Simulation summary

crystal  space group  functional  average DOS within approximately ±0.2 eV of the Fermi level [states/eV per atom]
C4 Mo1 Si2 W1  P3m1, no. 156  r²SCAN+SOC  0.408